crystal	space group	system	functional	remark	formation energy relative to that of off-center Nb on Co's site [eV]	relative formation energy of Nb (most stable site = 0) under extreme Co-rich conditions, at which a native defect forms at no energy cost [eV]	relative formation energy of Nb (most stable site = 0) under extreme Si-rich conditions, at which a native defect forms at no energy cost [eV]	relative formation energy of Nb (most stable site = 0) at chemical potentials midway between the two limits [eV]
cobalt disilicide (CoSi2)	Fm-3m	Vac_Co–Nb_i pair, in a hole beside the vacant site	r2SCAN	not checked against measurements	-0.28	1.53	0.59	1.06